First-principles data

BEEF-vdW predicts that TiV2WSi2 (space group Pm) has a volume of 14.1 Å³ per atom. PBEsol predicts that Sr4NiS6 (space group R-3c) has a volume of 22.8 Å³ per atom.